DFT results

Within HSE06, a Co interstitial defect (Co_i) in diamond-cubic Ge (at the measured lattice, charge +1, spin 1, about Td symmetry, nucleus: Co with 10 Ge at 2.52 to 2.85 Å, part of the defect and with the most spin) (remark: transition-metal guests' couplings missed their lab check; the orbital term is left out, and may be large) is found to have a ⁵⁹Co principal A value of smallest magnitude of -117 MHz, an intermediate-magnitude principal value of the ⁵⁹Co hyperfine tensor of -117 MHz, a principal value of A(⁵⁹Co) with the largest absolute value of -117 MHz and a core contribution to the ⁵⁹Co Fermi-contact hyperfine constant of -236 MHz.